r²SCAN predicts that PbLi2SiSe3S in Cm has a CBM effective mass of 0.46 m₀.
r2SCAN+rVV10 predicts that Rb2TeCl4F2 in C2/m has a CBM effective mass of 1.10 m₀.
r2SCAN+rVV10 predicts that InSiS3 in P-31m has a CBM effective mass of 0.24 m₀.
r²SCAN predicts that Nd6N3S4Br in Pnma has a CBM effective mass of 2.00 m₀.
r²SCAN predicts that CdLi2K2F6 in C2/m has a CBM effective mass of 0.65 m₀.
r2SCAN+U predicts that Mn5SbP6O24 in P1 has a CBM effective mass of 3.30 m₀.
r2SCAN+rVV10 gives Na3KBr4 in Cmmm a CBM effective mass of 0.35 m₀.
r2SCAN+rVV10 predicts that strontium diiodide in Pbca has a CBM effective mass of 1.40 m₀.